Calculated properties

r²SCAN predicts that Mn$_{5}$PdGa$_{3}$ (P$\bar{1}$) has a mean atomic volume of 14.5 Å³ per atom.

r²SCAN predicts that Cs$_{2}$TlGaH$_{4}$ (Amm2) has a mean atomic volume of 24.8 Å³ per atom.

r2SCAN+U gives NbVBr$_{6}$ (R$\bar{3}$) a mean atomic volume of 27.6 Å³ per atom.

r²SCAN gives SrThO$_{3}$ (Pnma) a mean atomic volume of 17.0 Å³ per atom.